Formula, Space group, Method, Bulk modulus B [GPa], lab value
Sr2CdSi, Amm2, HSE06, 32, -
In3Al2GaSb6, P31m, PET-MAD-S 1.6 (machine-learned potential), 46, -
RbCdIrBr4Cl2, C2, MACE-MPA-0+D3(BJ) (machine-learned potential), 13, -
LiSc2NbO6, R3, r2SCAN, 114, -
YScAlN3, P3m1, PET-OMAD-S (machine-learned potential), 196, -
BaCu2SiS3Se, P1, PBEsol, 41, -
Sr2ZrSnO6, C2/m, PBEsol, 158, -
SrRhGeSi2, I4mm, HSEsol, 109, -
BeZnCdTe3, Cc, SevenNet-0 (machine-learned potential), 43, -
Sr2AgMg, Amm2, PET-OMAD-S (machine-learned potential), 22, -
NbRh5, Cmmm, PET-OMAD-S (machine-learned potential), 268, -
Hf2Se3S, P-3m1, PET-OMat-S+D3(BJ) (machine-learned potential), 38, -
ScNaTe2, P-3m1, vdW-DF2, 31, -
AlB2, P6/mmm, PBEsol, 193, bulk modulus = 170 GPa
TiNbCo6, P4/mmm, PBEsol, 217, -
CsKBi2O4, C2, MACE-MPA-0 (machine-learned potential), 15, -
FrPdH, Cmcm, HSE06, 16, -
Ba2ScAgO4, P4/mmm, LDA, 102, -
TiNbMoN3, Cm, PBEsol, 338, -
CuAu-ordered CuInS2, P-4m2, PET-MAD-S 1.6+D3(BJ) (machine-learned potential), 74, "CuInS2 (chalcopyrite, I-42d): bulk modulus = 71.1 GPa"
K2MgCdBi2, P-4m2, PBEsol, 21, -
NaInTiF6, P312, PET-MAD-S 1.6 (machine-learned potential), 27, -
Ti2TaGe2Si4, C222, PBEsol, 160, -
IrCuAl4, C2/m, PBEsol, 143, -